Calculated properties

Q: What does HSEsol give for SrAg2SnSe4 (space group I222)?
A: The calculated minimum direct band gap is 1.02 eV, the calculated Eg^SOC is 0.56 eV, the calculated density is 5.83 g/cm³ and the ΔE vs. competing phases is 4 meV/atom.

Q: What does r2SCAN+rVV10 give for CuFeSiO4 (space group I-4)?
A: The conduction band edge spin splitting is 0.99 eV.

Task: estimate the PBE+U result for FeVF8 (space group P21).
Answer: cell volume per atom 16 Å^3/atom

Task: estimate the r2SCAN+U result for ZnMn4O5 (space group P3m1).
Answer: magnetic moment per atom 0.0 μ_B/atom